Formula  Case  Theory  Remark  Result
isolated neutral N–Ga atom pair  lowest electronic state found, relative to the separate atoms  scalar-relativistic Hartree-Fock  not checked against measurements  V(r = 0.9 Å) 53.28 eV; V(r = 1 Å) 33.71 eV; V(r = 1.1 Å) 21.05 eV; V(r = 1.2 Å) 12.75 eV; V(r = 1.3 Å) 7.610 eV; V(r = 1.4 Å) 4.559 eV
isolated neutral He–Pb atom pair  lowest electronic state found, relative to the separate atoms  scalar-relativistic LDA  not checked against measurements; lacks spin-orbit coupling, which matters here  V(r = 0.6 Å) 167.9 eV; V(r = 0.7 Å) 102.8 eV; V(r = 0.8 Å) 65.01 eV; V(r = 0.9 Å) 41.68 eV; V(r = 1 Å) 26.89 eV; V(r = 1.1 Å) 17.43 eV
isolated neutral Cr–Cs atom pair  lowest electronic state found, relative to the separate atoms  scalar-relativistic MP2  not checked against measurements; less sure, as one determinant describes the pair poorly  V(r = 3 Å) -0.167 eV
an isolated pair of neutral W and Re atoms  lowest electronic state found, relative to the separate atoms  scalar-relativistic PBE0  not checked against measurements  V(r = 1 Å) 269.2 eV
isolated neutral Be–Re atom pair  lowest electronic state found, relative to the separate atoms  scalar-relativistic Hartree-Fock  not checked against measurements  V(r = 0.15 Å) 8812.1 eV; V(r = 0.2 Å) 4854.1 eV; V(r = 0.25 Å) 2951.9 eV; V(r = 0.3 Å) 1931.2 eV; V(r = 0.35 Å) 1319.0 eV; V(r = 0.4 Å) 923.9 eV
isolated neutral Ga–Zr atom pair  lowest electronic state found, relative to the separate atoms  scalar-relativistic r2SCAN  not checked against measurements  V(r = 0.3 Å) 7956.8 eV; V(r = 0.35 Å) 5360.3 eV; V(r = 0.4 Å) 3723.0 eV; V(r = 0.45 Å) 2652.9 eV; V(r = 0.5 Å) 1952.9 eV; V(r = 0.6 Å) 1069.1 eV
isolated neutral Ti–Pt atom pair  lowest electronic state found, relative to the separate atoms  scalar-relativistic Hartree-Fock  not checked against measurements; lacks spin-orbit coupling, which matters here  V(r = 1 Å) 146.5 eV; V(r = 1.1 Å) 90.81 eV; V(r = 1.2 Å) 56.86 eV; V(r = 1.3 Å) 35.33 eV; V(r = 1.4 Å) 21.72 eV; V(r = 1.5 Å) 13.29 eV
isolated neutral Ga–Au atom pair  lowest electronic state found, relative to the separate atoms  scalar-relativistic MP2  not checked against measurements  V(r = 1.5 Å) 16.65 eV; V(r = 1.6 Å) 8.934 eV; V(r = 1.8 Å) 0.855 eV; V(r = 2 Å) -2.287 eV; V(r = 2.2 Å) -3.319 eV
isolated neutral Mg–Co atom pair  lowest electronic state found, relative to the separate atoms  scalar-relativistic Hartree-Fock  not checked against measurements  V(r = 0.45 Å) 879.9 eV; V(r = 0.5 Å) 647.7 eV; V(r = 0.6 Å) 376.2 eV; V(r = 0.7 Å) 233.4 eV; V(r = 0.8 Å) 146.8 eV; V(r = 0.9 Å) 91.35 eV
isolated neutral P–Fe atom pair  lowest electronic state found, relative to the separate atoms  scalar-relativistic LDA  not checked against measurements  V(r = 0.5 Å) 775.6 eV; V(r = 0.6 Å) 448.4 eV; V(r = 0.7 Å) 266.5 eV; V(r = 0.8 Å) 153.6 eV; V(r = 0.9 Å) 88.11 eV; V(r = 1 Å) 51.62 eV
isolated neutral H–Mg atom pair  lowest electronic state found, relative to the separate atoms  scalar-relativistic PBE0  not checked against measurements  V(r = 0.6 Å) 29.05 eV; V(r = 0.7 Å) 19.62 eV; V(r = 0.8 Å) 12.98 eV; V(r = 0.9 Å) 8.247 eV; V(r = 1 Å) 4.902 eV; V(r = 1.1 Å) 2.581 eV
isolated neutral Mg–Ta atom pair  lowest electronic state found, relative to the separate atoms  scalar-relativistic LDA  not checked against measurements; lacks spin-orbit coupling, which matters here  V(r = 2.6 Å) -0.761 eV
isolated neutral F–Re atom pair  lowest electronic state found, relative to the separate atoms  scalar-relativistic Hartree-Fock  not checked against measurements  V(r = 0.2 Å) 10500.9 eV; V(r = 0.25 Å) 6455.5 eV; V(r = 0.3 Å) 4167.7 eV; V(r = 0.35 Å) 2767.8 eV; V(r = 0.4 Å) 1908.1 eV; V(r = 0.45 Å) 1358.2 eV
isolated neutral F–Ne atom pair  lowest electronic state found, relative to the separate atoms  scalar-relativistic MP2  not checked against measurements  V(r = 1.3 Å) 6.117 eV; V(r = 1.4 Å) 3.866 eV; V(r = 1.5 Å) 2.450 eV; V(r = 1.6 Å) 1.552 eV; V(r = 1.8 Å) 0.613 eV; V(r = 2 Å) 0.233 eV
isolated neutral Cl–Zn atom pair  lowest electronic state found, relative to the separate atoms  scalar-relativistic Hartree-Fock  not checked against measurements  V(r = 0.5 Å) 992.2 eV; V(r = 0.6 Å) 544.5 eV; V(r = 0.7 Å) 302.4 eV; V(r = 0.8 Å) 178.2 eV; V(r = 0.9 Å) 111.2 eV; V(r = 1 Å) 72.09 eV
isolated neutral Ti–Fe atom pair  lowest electronic state found, relative to the separate atoms  scalar-relativistic MP2  not checked against measurements; less sure, as one determinant describes the pair poorly; far from CCSD(T), as second order isn't enough  V(r = 1.3 Å) -3.220 eV; V(r = 1.4 Å) -7.966 eV; V(r = 1.5 Å) -8.295 eV
isolated neutral Rh–W atom pair  lowest electronic state found, relative to the separate atoms  scalar-relativistic ωB97M-V  not checked against measurements  V(r = 0.4 Å) 7529.6 eV; V(r = 0.45 Å) 5220.8 eV; V(r = 0.5 Å) 3676.0 eV; V(r = 0.6 Å) 1966.5 eV; V(r = 0.7 Å) 1120.5 eV; V(r = 0.8 Å) 650.5 eV
isolated neutral P–Ni atom pair  lowest electronic state found, relative to the separate atoms  scalar-relativistic PBE0  not checked against measurements  V(r = 1.8 Å) -1.629 eV
isolated neutral Si–Mo atom pair  lowest electronic state found, relative to the separate atoms  scalar-relativistic r2SCAN  not checked against measurements  V(r = 0.2 Å) 10745.6 eV; V(r = 0.25 Å) 6584.1 eV; V(r = 0.3 Å) 4300.5 eV; V(r = 0.35 Å) 2974.6 eV; V(r = 0.4 Å) 2144.5 eV; V(r = 0.45 Å) 1552.5 eV
an isolated pair of neutral Ne and Xe atoms  lowest electronic state found, relative to the separate atoms  scalar-relativistic CCSD(T)  the same calculation in r2SCAN missed its lab check on noble gases' repulsion below 80 eV  V(r = 1.2 Å) 42.38 eV; V(r = 1.3 Å) 29.75 eV; V(r = 1.4 Å) 21.53 eV; V(r = 1.5 Å) 15.89 eV; V(r = 1.6 Å) 11.79 eV; V(r = 1.8 Å) 6.419 eV
isolated neutral In–Tl atom pair  lowest electronic state found, relative to the separate atoms  scalar-relativistic PBE0  not checked against measurements  V(r = 0.4 Å) 8651.0 eV; V(r = 0.45 Å) 6048.5 eV; V(r = 0.5 Å) 4379.2 eV; V(r = 0.6 Å) 2463.9 eV; V(r = 0.7 Å) 1428.2 eV; V(r = 0.8 Å) 851.1 eV
isolated neutral Ge–Sn atom pair  lowest electronic state found, relative to the separate atoms  scalar-relativistic CCSD(T)  not checked against measurements  V(r = 0.8 Å) 472.1 eV; V(r = 0.9 Å) 287.4 eV; V(r = 1 Å) 175.0 eV; V(r = 1.1 Å) 108.1 eV; V(r = 1.2 Å) 67.96 eV; V(r = 1.3 Å) 43.18 eV
an isolated pair of neutral Cr and Y atoms  lowest electronic state found, relative to the separate atoms  scalar-relativistic MP2  not checked against measurements  V(r = 0.8 Å) 303.1 eV; V(r = 0.9 Å) 178.3 eV; V(r = 1 Å) 108.0 eV; V(r = 1.1 Å) 65.00 eV; V(r = 1.2 Å) 38.36 eV; V(r = 1.4 Å) 11.44 eV
isolated neutral Ti–Cs atom pair  lowest electronic state found, relative to the separate atoms  scalar-relativistic LDA  not checked against measurements  V(r = 0.7 Å) 636.1 eV; V(r = 0.8 Å) 403.4 eV; V(r = 0.9 Å) 267.3 eV; V(r = 1 Å) 178.6 eV; V(r = 1.1 Å) 118.2 eV; V(r = 1.2 Å) 79.60 eV